Calculated properties

* Mg3Zn5SSe7 in Pm: DFT-PBE effective mass of electrons 0.14 m_e
* tetraphosphorus pentasulfide (P4S5) in P21/m, ε_[001] = +1.5%, uniaxial: GLLB-SC (remark: doubtful) effective mass of electrons 0.91 m_e
* GeSiO4 in C2, -1.6% biaxial strain in the (001) plane: DFT (LDA) effective mass of electrons 0.54 m_e
* MoSeTe, two-dimensional structure, in-plane uniaxial ε = +1.5%, ⊥ shortest lattice translation: DFT-PBE effective mass of electrons 0.59 m_e
* HfZr2TiO8 in I-4: DFT-PBEsol (remark: doubtful) effective mass of electrons 2.73 m_e
* CsInO2 in P63/mmc: DFT (LDA) effective mass of electrons 0.29 m_e
* titanium orthosilicate (TiSiO4) in Cmmm, biaxially strained by +0.5% in the (010) plane: DFT (LDA) effective mass of electrons 0.78 m_e
* tetragonal barium titanium oxide in P4mm: revPBE effective mass of electrons 0.62 m_e; vs observed: electron mass = 6.5 m_e (n-type)
* MoWO6 in Amm2: DFT-PBE effective mass of electrons 0.46 m_e
* TeI2 in P42/mnm: rev-vdW-DF2 effective mass of electrons 0.42 m_e
* InGa2AlSe6 in Cm: DFT-PBEsol effective mass of electrons 0.17 m_e
* potassium lutetium sulfide (KLuS2) in R-3m: revPBE+D3(BJ) effective mass of electrons 0.51 m_e
* cubic perovskite potassium tantalum oxide, biaxially strained by +0.8% in the (111) plane: revPBE (remark: doubtful: the result may have an error that comes from the set-up or the analysis) effective mass of electrons 0.42 m_e; vs observed: KTaO3 (Pm-3m): electron mass = 0.5 m_e (density-of-states, degenerate n-type, Schottky barrier tunnelling)
* alpha-diselenium dibromide, biaxially strained by +0.8% in the (010) plane: rev-vdW-DF2 effective mass of electrons 0.73 m_e
* WO3 in P4/nmm, -3% biaxial strain in the (001) plane, other dimensions held: DFT-r2SCAN (remark: doubtful) effective mass of electrons 0.28 m_e; vs observed: unstrained WO3 (P21/c): electron mass = 0.9 m_e (298 K, approximate value)
* anti-CdCl2-type cesium monoxide: PBE+D3(BJ) effective mass of electrons 0.37 m_e